Simulation summary

Within PBEsol+D3, a two-dimensional structure of ordered InTe0.5Se0.25S0.25 (space group No. 8) (1 layer thick) is found to have a calculated bandgap energy of 0.97 eV.

Within GW (G0W0@PBE), RbAu (rubidium auride) (space group No. 221) is found to have a calculated bandgap energy of 1.59 eV.